Relaxed structures from a DFT study of Ru (Fm-3m); under a constant hydrostatic pressure of 8 GPa, in shear on (111) along [11-2]

They can include metastable forms, forms that only their symmetry keeps from distorting, and reference structures, such as a clean host or a free molecule. Many lattices were held, and may come from another functional.

The crystal (Ru), relaxed in r2SCAN with the lattice free, under a hydrostatic pressure of 8 GPa:
{"group": "Fm-3m", "cell": {"a": 3.756}, "sites": [["Ru", "4a", 0, 0, 0]]}

The crystal (Ru), relaxed in r2SCAN with its shear strain held at 1.4% and its other strains free, under a hydrostatic pressure of 8 GPa:
{"group": "C2/m", "cell": {"a": 4.58, "b": 2.661, "c": 2.672, "beta": 125.54}, "sites": [["Ru", "2a", 0, 0, 0]]}

The crystal (Ru), relaxed in r2SCAN with its shear strain held at 3.5% and its other strains free, under a hydrostatic pressure of 8 GPa:
{"group": "C2/m", "cell": {"a": 4.552, "b": 2.669, "c": 2.697, "beta": 126.0}, "sites": [["Ru", "2a", 0, 0, 0]]}

The crystal (Ru), relaxed in r2SCAN with its shear strain held at 7% and its other strains free, under a hydrostatic pressure of 8 GPa:
{"group": "C2/m", "cell": {"a": 4.512, "b": 2.681, "c": 2.741, "beta": 126.81}, "sites": [["Ru", "2a", 0, 0, 0]]}

The crystal (Ru), relaxed in r2SCAN with its shear strain held at 10.5% and its other strains free, under a hydrostatic pressure of 8 GPa:
{"group": "C2/m", "cell": {"a": 4.483, "b": 2.689, "c": 2.789, "beta": 127.69}, "sites": [["Ru", "2a", 0, 0, 0]]}

The crystal (Ru), relaxed in r2SCAN with its shear strain held at 14% and its other strains free, under a hydrostatic pressure of 8 GPa:
{"group": "C2/m", "cell": {"a": 4.463, "b": 2.696, "c": 2.84, "beta": 128.65}, "sites": [["Ru", "2a", 0, 0, 0]]}

The crystal (Ru), relaxed in r2SCAN with its shear strain held at 17.5% and its other strains free, under a hydrostatic pressure of 8 GPa:
{"group": "C2/m", "cell": {"a": 4.453, "b": 2.702, "c": 2.893, "beta": 129.69}, "sites": [["Ru", "2a", 0, 0, 0]]}

The crystal (Ru), relaxed in r2SCAN with its shear strain held at 24.5% and its other strains free, under a hydrostatic pressure of 8 GPa:
{"group": "C2/m", "cell": {"a": 4.451, "b": 2.712, "c": 3.004, "beta": 131.89}, "sites": [["Ru", "2a", 0, 0, 0]]}

The crystal (Ru), relaxed in r2SCAN with its shear strain held at 21% and its other strains free, under a hydrostatic pressure of 8 GPa:
{"group": "C2/m", "cell": {"a": 4.448, "b": 2.708, "c": 2.948, "beta": 130.78}, "sites": [["Ru", "2a", 0, 0, 0]]}

The crystal (Ru), relaxed in PBEsol with the lattice free, under a hydrostatic pressure of 8 GPa:
{"group": "Fm-3m", "cell": {"a": 3.741}, "sites": [["Ru", "4a", 0, 0, 0]]}

The crystal (Ru), relaxed in PBEsol with its shear strain held at 1.4% and its other strains free, under a hydrostatic pressure of 8 GPa:
{"group": "C2/m", "cell": {"a": 4.561, "b": 2.651, "c": 2.661, "beta": 125.55}, "sites": [["Ru", "2a", 0, 0, 0]]}

The crystal (Ru), relaxed in PBEsol with its shear strain held at 3.5% and its other strains free, under a hydrostatic pressure of 8 GPa:
{"group": "C2/m", "cell": {"a": 4.533, "b": 2.659, "c": 2.686, "beta": 126.0}, "sites": [["Ru", "2a", 0, 0, 0]]}

The crystal (Ru), relaxed in PBEsol with its shear strain held at 7% and its other strains free, under a hydrostatic pressure of 8 GPa:
{"group": "C2/m", "cell": {"a": 4.495, "b": 2.67, "c": 2.73, "beta": 126.81}, "sites": [["Ru", "2a", 0, 0, 0]]}

The crystal (Ru), relaxed in PBEsol with its shear strain held at 10.5% and its other strains free, under a hydrostatic pressure of 8 GPa:
{"group": "C2/m", "cell": {"a": 4.465, "b": 2.678, "c": 2.778, "beta": 127.7}, "sites": [["Ru", "2a", 0, 0, 0]]}

The crystal (Ru), relaxed in PBEsol with its shear strain held at 14% and its other strains free, under a hydrostatic pressure of 8 GPa:
{"group": "C2/m", "cell": {"a": 4.446, "b": 2.685, "c": 2.829, "beta": 128.66}, "sites": [["Ru", "2a", 0, 0, 0]]}

The crystal (Ru), relaxed in PBEsol with its shear strain held at 17.5% and its other strains free, under a hydrostatic pressure of 8 GPa:
{"group": "C2/m", "cell": {"a": 4.437, "b": 2.69, "c": 2.882, "beta": 129.7}, "sites": [["Ru", "2a", 0, 0, 0]]}

The crystal (Ru), relaxed in PBEsol with its shear strain held at 24.5% and its other strains free, under a hydrostatic pressure of 8 GPa:
{"group": "C2/m", "cell": {"a": 4.436, "b": 2.699, "c": 2.993, "beta": 131.9}, "sites": [["Ru", "2a", 0, 0, 0]]}

The crystal (Ru), relaxed in PBEsol with its shear strain held at 21% and its other strains free, under a hydrostatic pressure of 8 GPa:
{"group": "C2/m", "cell": {"a": 4.432, "b": 2.695, "c": 2.937, "beta": 130.78}, "sites": [["Ru", "2a", 0, 0, 0]]}

The crystal (Ru), relaxed in RPBE with the lattice free, under a hydrostatic pressure of 8 GPa:
{"group": "Fm-3m", "cell": {"a": 3.796}, "sites": [["Ru", "4a", 0, 0, 0]]}

The crystal (Ru), relaxed in RPBE with its shear strain held at 1.4% and its other strains free, under a hydrostatic pressure of 8 GPa:
{"group": "C2/m", "cell": {"a": 4.628, "b": 2.69, "c": 2.7, "beta": 125.54}, "sites": [["Ru", "2a", 0, 0, 0]]}

The crystal (Ru), relaxed in RPBE with its shear strain held at 3.5% and its other strains free, under a hydrostatic pressure of 8 GPa:
{"group": "C2/m", "cell": {"a": 4.6, "b": 2.697, "c": 2.726, "beta": 126.0}, "sites": [["Ru", "2a", 0, 0, 0]]}

The crystal (Ru), relaxed in RPBE with its shear strain held at 7% and its other strains free, under a hydrostatic pressure of 8 GPa:
{"group": "C2/m", "cell": {"a": 4.561, "b": 2.709, "c": 2.77, "beta": 126.8}, "sites": [["Ru", "2a", 0, 0, 0]]}

The crystal (Ru), relaxed in RPBE with its shear strain held at 10.5% and its other strains free, under a hydrostatic pressure of 8 GPa:
{"group": "C2/m", "cell": {"a": 4.531, "b": 2.717, "c": 2.819, "beta": 127.69}, "sites": [["Ru", "2a", 0, 0, 0]]}

The crystal (Ru), relaxed in RPBE with its shear strain held at 14% and its other strains free, under a hydrostatic pressure of 8 GPa:
{"group": "C2/m", "cell": {"a": 4.512, "b": 2.724, "c": 2.87, "beta": 128.66}, "sites": [["Ru", "2a", 0, 0, 0]]}

The crystal (Ru), relaxed in RPBE with its shear strain held at 17.5% and its other strains free, under a hydrostatic pressure of 8 GPa:
{"group": "C2/m", "cell": {"a": 4.502, "b": 2.729, "c": 2.925, "beta": 129.69}, "sites": [["Ru", "2a", 0, 0, 0]]}

The crystal (Ru), relaxed in RPBE with its shear strain held at 24.5% and its other strains free, under a hydrostatic pressure of 8 GPa:
{"group": "C2/m", "cell": {"a": 4.502, "b": 2.738, "c": 3.038, "beta": 131.88}, "sites": [["Ru", "2a", 0, 0, 0]]}

The crystal (Ru), relaxed in RPBE with its shear strain held at 21% and its other strains free, under a hydrostatic pressure of 8 GPa:
{"group": "C2/m", "cell": {"a": 4.499, "b": 2.734, "c": 2.981, "beta": 130.77}, "sites": [["Ru", "2a", 0, 0, 0]]}
